crystal; space group; theory; remark; ΔH_mix relative to V₂O₅ (Cc) and Nb₂O₅ (Cc) [meV/atom]
NbVO₅; Ama2; DFT (LDA); doubtful: it includes the strain energy of another functional's geometry; -29.45